{"formula": "rhombohedral Pt2RbSe3", "sg": "R-3m", "case": "p-type carriers", "xc": "HSE06 + spin-orbit coupling", "Seebeck coefficient (1e+18 cm⁻³ doping, 900 K) [μV/K]": 755, "Seebeck coefficient (1e+19 cm⁻³ doping, 900 K) [μV/K]": 559, "Seebeck coefficient (1e+20 cm⁻³ doping, 900 K) [μV/K]": 362, "Seebeck coefficient (1e+21 cm⁻³ doping, 900 K) [μV/K]": 176}
{"formula": "Ga3O3(PO4)", "sg": "R3m", "xc": "r2SCAN meta-GGA", "ω_max [cm⁻¹]": 1207, "highest zone-center longitudinal optical phonon frequency [cm⁻¹]": 1207, "average phonon frequency [cm⁻¹]": 454, "ΘD from the first moment of the phonon DOS [K]": 871, "largest frequency gap in the phonon band structure [cm⁻¹]": 177, "E_ZPE [meV/atom]": 84.4}
{"formula": "tetragonal AuBaTeF", "sg": "P4/nmm", "case": "electron carriers", "xc": "HSE06 + spin-orbit coupling", "Seebeck coefficient (1e+18 cm⁻³ doping, 600 K) [μV/K]": -505, "Seebeck coefficient (1e+19 cm⁻³ doping, 600 K) [μV/K]": -309, "Seebeck coefficient (1e+20 cm⁻³ doping, 600 K) [μV/K]": -135, "Seebeck coefficient (1e+21 cm⁻³ doping, 600 K) [μV/K]": -43}
{"formula": "rhombohedral AcTlI", "sg": "R-3m", "case": "calculated at 300 K", "xc": "r2SCAN+rVV10", "cubic-to-harmonic force ratio in percent at classical thermal displacements": 21, "percentage contribution of four-phonon processes to the scattering of heat-carrying phonons": 13, "off-diagonal contribution to lattice thermal conductivity in percent": 4}
{"formula": "beta-BBO (barium borate)", "xc": "r2SCAN meta-GGA", "remark": "without LO-TO splitting", "ω_max(Γ) [cm⁻¹]": 1548}
{"formula": "half-Heusler TiIrSb", "sg": "F-43m", "case": "holes", "xc": "HSE06 + spin-orbit coupling", "maximum S²σ/τ at 300 K [×10¹⁰ W/(m K² s)]": 11, "maximum S²σ/τ at 600 K [×10¹⁰ W/(m K² s)]": 40, "maximum S²σ/τ at 900 K [×10¹⁰ W/(m K² s)]": 78}
{"formula": "BaRh2Ge2", "sg": "I4/mmm", "xc": "r2SCAN + spin-orbit coupling", "remark": "The undoped crystal's own electrons and holes change the coefficient by 10 μV/K or more up to 10²¹ per cm³ at 300 K, up to 10²¹ at 600 K and up to 10²¹ at 900 K, and the second set's often at heavier doping and lower temperature too. Those values, of which some even have their sign reversed, hang on the overlap, and on giving electrons and holes the same relaxation time. HSE06 gives these bands no gap", "intrinsic conductivity per unit relaxation time (σ/τ) at T = 300 K [×10¹⁸ per Ω m s]": 200, "intrinsic conductivity per unit relaxation time (σ/τ) at T = 600 K [×10¹⁸ per Ω m s]": 210, "intrinsic conductivity per unit relaxation time (σ/τ) at T = 900 K [×10¹⁸ per Ω m s]": 210}
{"formula": "monoclinic Sn3SeS3", "sg": "P21/m", "case": "p-type carriers", "xc": "r2SCAN + spin-orbit coupling", "remark": "The undoped crystal's own electrons and holes change the coefficient by 10 μV/K or more up to 10¹⁹ per cm³ at 300 K, up to 10²⁰ at 600 K and up to 10²⁰ at 900 K, and the second set's often at heavier doping and lower temperature too. Those values, of which some even have their sign reversed, hang on the overlap, and on giving electrons and holes the same relaxation time. r2SCAN can close a real gap. HSE06 gives these bands a gap of 0.20 eV", "Seebeck coefficient (1e+18 cm⁻³ doping, 300 K) [μV/K]": 42, "Seebeck coefficient (1e+19 cm⁻³ doping, 300 K) [μV/K]": 78, "Seebeck coefficient (1e+20 cm⁻³ doping, 300 K) [μV/K]": 56, "Seebeck coefficient (1e+21 cm⁻³ doping, 300 K) [μV/K]": 13}
{"formula": "orthorhombic Cs2SiP2", "sg": "Ibam", "case": "electron carriers", "xc": "HSE06 + spin-orbit coupling", "maximum S²σ/τ at 300 K [×10¹⁰ W/(m K² s)]": 22, "maximum S²σ/τ at 600 K [×10¹⁰ W/(m K² s)]": 47, "maximum S²σ/τ at 900 K [×10¹⁰ W/(m K² s)]": 64}
{"formula": "chalcopyrite Ga0.5Al0.5As", "sg": "I-42d", "xc": "r2SCAN meta-GGA", "pressure shift rate of the highest-frequency vibrational mode [cm-1/GPa]": 6.1, "mode Grüneisen parameter γ(ω_max)": 1.23, "γ_min for phonon modes with ω ≥ 50 cm-1": -1.1, "K [GPa]": 74}
{"formula": "Gd3CdAlS7", "sg": "P63", "xc": "r2SCAN meta-GGA", "per cent change in a-axis length for a unit-cell volume change of 1 per cent": 0.34, "Δc/c0 in percent at a ΔV/V0 of 1%": 0.32}
{"formula": "pyrite-type copper ditelluride", "xc": "r2SCAN meta-GGA", "formation energy [eV per atom]": -0.01}